Simulation summary

When an O atom (bonded to 3 In at 2.10 to 2.16 Å) in In2O3 in the amorphous phase (quenched structure 3, no defects) is calculated with r2SCAN (remark: such values missed their lab check; a learned potential made the glass), the ¹⁷O quadrupolar coupling constant C_Q is 3.99 MHz and the EFG asymmetry parameter η is 0.54.

We ran r2SCAN with HSE06 band edges on an As interstitial (As(i)) in silicon carbodiimide nitride (space group Aea2) (remark: a lower state may be missing; an unsure finite-size correction; the host's gap may be too narrow) and found that its charge-state transition level (3+/2+) referenced to the VBM is 0.68 eV, its charge-state transition level (3+/2+) under the CBM is 5.10 eV, its charge-state transition level (2+/1+) referenced to the VBM is 1.29 eV and its charge-state transition level (2+/1+) under the CBM is 4.48 eV.